Calculated properties

r2SCAN+rVV10 run on NbRu (101) on top of CeO2 (110) finished: shortest distance across = 2.08 Å, interface dipole = 1.18 eV
r2SCAN+rVV10 with HSE06 band edges run on film of WSe2 (0001) on CsBr (110) finished: valence offset (film less substrate) = 1.21 eV, conduction offset (film less substrate) = -2.94 eV